Calculated properties

With PET-OMat-S (machine-learned potential), we obtain for Co$_{2}$Ta$_{5}$NbS$_{12}$ (P321) a formation enthalpy of -1.00 eV per atom.